First-principles data

## coesite (SiO2) [C2/c], +2.25% biaxial strain in the (001) plane
r²SCAN results
calculated band gap: 6.28 eV
observed: unstrained SiO2 (phase not stated): band gap 9.0 eV (300 K)

## PbCl2 (lead chloride), two-dimensional (2D) nanosheet
PBE results
cell parameter a: 4.386 Å
average nearest-neighbor distance ⟨dNN⟩: 2.940 Å
height difference Δz between the highest and lowest atoms: 2.989 Å

## GeSi3O8 [C2]
PBE+D3(BJ) results
me*: 0.58 m₀

## Pb6S3SeTe2 [C2/m]
LDA results
remark: doubtful: the gap is so narrow that the bands may be inverted
harmonic mean of the directional hole effective masses: 0.092 m₀

## Sb2O3 [P-3m1], at 3 GPa
PBE0@PBE results
calculated band gap: 1.84 eV
observed: Sb2O3 (senarmontite, Fd-3m) at ambient pressure: band gap 4.2 eV

## BAs [Fmm2]
rVV10 results
lowest zone-center optical phonon frequency (negative if imaginary): 128.1 1/cm

## Ga4Se3S [P3m1]
HSE06 results
calculated band gap: 1.84 eV

## Ga3PAs2 [Imm2], on the lattice of In3PAs2
MACE-MPA-0 (machine-learned potential) results
polycrystalline shear modulus in the Voigt-Reuss-Hill approximation: 27.12 GPa
VRH Young's modulus: 54.57 GPa
Poisson's ratio (Hill): 0.006
longitudinal sound speed in the polycrystalline material: 3.798 km/s
vt (polycrystal): 2.677 km/s
θD from the mean sound velocity: 283.0 K

## Ba2LaSbO6 [R-3], +2% biaxial strain in the (0001) plane
PBE results
calculated band gap: 3.66 eV

## InAl3As3Sb [Ima2]
PBEsol results
ρ: 4.388 g/cm³
average nearest-neighbor distance ⟨dNN⟩: 2.514 Å
cell parameter a: 8.346 Å
b-axis lattice constant: 8.334 Å
c-axis lattice parameter: 11.80 Å
avg. NN distance at the In site (4 neighbors): 2.654 Å

## Sn2Re2S7Se [Pm]
r²SCAN+rVV10 results
average DOS within approximately ±0.4 eV of the Fermi level: 0.333 states/eV per atom

## WCo7 intermetallic [Pmm2]
LDA results
remark: doubtful: it includes the strain energy of another functional's geometry
enthalpy of formation: 0.06 eV atom⁻¹